First-principles data

Br3 Ca1 Cl1 Sr1 (space group No. 160) was studied in PBE, where its V/N equals 31.3 Å3/atom.

Within r2SCAN, a (11-20) slab of C2 Ge1 Sn3 (space group No. 156) (7.5 Å thick film) is found to have an E_vac − E_VBM of 4.55 eV.

Within r2SCAN, a neutral Al vacancy (site 1 of 5) in TaWAl10 (space group P312) (36-atom cell) is found to have an average outward displacement of the defect's nearest neighbors of -0.017 Å and a maximum displacement of a host atom from its unrelaxed position of 0.060 Å.

A (11-20) slab of In1 S2 Ta1 (space group No. 187) (4.9 Å thick film) was studied in PBE, where its work function Φ equals 4.16 eV.

A (10-10) slab of Hf1 N3 Zr2 (space group No. 164) (11.0 Å thick film) was studied in PBE (remark: doubtful: it includes the strain energy of another functional's geometry), where its surface formation energy equals 2.50 J/m².

Within HSE06, Bi2 Ge1 Te4 (space group No. 160) (remark: doubtful: the step to a band edge, which was taken from another method's bands, may not hold here) is found to have a calculated energy band gap of 0.49 eV. Experiment gives Bi2 Ge1 Te4 (R-3m) a band gap of 0.23 eV.

A (010) slab of Al1 Ga2 N3 (space group No. 44) (4.7 Å thick film) was studied in PBEsol, where its conduction band minimum below the vacuum level equals 4.10 eV.

A (11-20) slab of Al2 N1 P1 (space group No. 160) (6.9 Å thick film) was studied in PBE+D3(BJ), where its E_vac − E_VBM equals 5.25 eV.

Within LDA, a 2D form of monoclinic gallium telluride (space group No. 12) (layer count 2) is found to have a conduction band minimum below the vacuum level of 3.84 eV.

Within PBE, Cd1 Cu4 Mg1 Se8 Si2 (space group No. 6) is found to have an effective mass of electrons of 0.09 m0.

The (110) surface of chalcopyrite CuInS2 (space group I-42d) (3.9 Å film) was studied in PBE+D4 (remark: doubtful: it includes the strain energy of another functional's geometry), where its surface formation energy equals 0.57 J/m².

Neutral Pt on the Ni site (site 2 of 5) in Ir1 Ni5 Pt2 Si8 (space group No. 6) (32 atoms per supercell) was studied in PBEsol, where its average outward displacement of the defect's nearest neighbors equals 0.068 Å and its maximum displacement of a host atom from its unrelaxed position equals 0.169 Å.

A 2D form of H1 Si3 Sn1 (F-terminated in place of the outermost H) was studied in LDA, where its E_vac − E_VBM equals 7.10 eV.

S at the Sb position in half-Heusler ZrCoSb (space group No. 216) (sublattice concentration 1/8) was studied in r2SCAN, where its cell length a equals 6.026 Å, its average nearest-neighbor distance at the 4-coordinate dopant site equals 2.562 Å and its ΔV_atom/V_atom equals -1.917 %.

Within PBE, Pb at the Cu position (site 1 of 2) in Al1 Cu2 In1 S4 (space group No. 82) (sublattice concentration 1/8) is found to have a calculated widest band gap in the vicinity of the Fermi level of 0.615 eV and a calculated energy gap between occupied and unoccupied states of 0.000 eV.

Within PBEsol, Ca1 O6 Pb1 Sr1 Ti1 (space group No. 82) is found to have a heat of formation of -2.46 eV atom⁻¹.